When Ba5 O1 Sb2 Se1 [P4/mmm] is calculated with LDA (remark: doubtful: it includes the strain energy of another functional's geometry), the energy of formation is -1.79 eV per atom.
We ran HSE12s on Lu4 O12 Rh1 Sc2 [P1] and found that its net moment is 0.16 μB per atom.
Experiment gives Ba1 O3 Sn1 (cubic) a band gap of 2.95 eV (single crystal, indirect, undoped, optical absorption). When Ba1 O3 Sn1 [R-3] (under an applied pressure of 10 GPa) is calculated with BLYP+D3, the calculated band gap is 2.75 eV.
We ran r2SCAN on Au1 Cu1 K2 Se2 [C2/m] and found that its shear modulus (Hill average) is 7.95 GPa, its Young's modulus (Hill average) is 20.88 GPa, its Poisson's ratio (Hill average) is 0.313, its longitudinal speed of sound in a polycrystal is 2.578 km/s and its transverse speed of sound in a polycrystal is 1.344 km/s.
When Au5 In4 Ni1 [C2/m] is calculated with TM, the volume is 19.8 Å³ per atom.
We ran HSE06 on Hf1 Pt2 S8 Sn1 [C2/m] and found that its calculated band gap is 1.46 eV.
When S2 Y1 [P42/mnm] is calculated with TASK, the density of states within about 0.2 eV of the Fermi level is 1.268 states/eV per atom.
When Co1 Ni1 Si2 [Pmn21] (+5.4% [010]/[001] shear strain) is calculated with BEEF-vdW, the density of states within about 0.4 eV of the Fermi level is 0.422 states/eV per atom.
When As1 Ga1 N3 Sc3 [P3m1] is calculated with r2SCAN (remark: doubtful: the cell is unstable against strain in DFT), the elastic constant C11 is 160.9 GPa, the elastic constant C12 is 86.98 GPa, the elastic constant C13 is 94.05 GPa, the elastic constant C33 is 161.8 GPa and the elastic constant C44 is -23.94 GPa.
We ran PBEsol on Sr2PtNi3 [R-3m] and found that its calculated band gap is 0.00 eV.
When zircon ScVO4 is calculated with HSE06+BSE, the binding energy of the lowest direct exciton is 0.526 eV, the reflectance at 589 nm is 15.55 % and the refractive index at 589 nm is 2.302.
We ran AM05 on Hf1 N2 V1 [Pmmn] (remark: not the ground state; doubtful: it includes the strain energy of another functional's geometry) and found that its energy of formation is -1.40 eV per atom.